DFT results

When a (101) slab of epsilon-TiH2 (12.7 Å thick) is calculated with PBE, the geometric slab thickness excluding atomic radii is 11.91 Å and the minimum distance between any two atoms is 1.885 Å.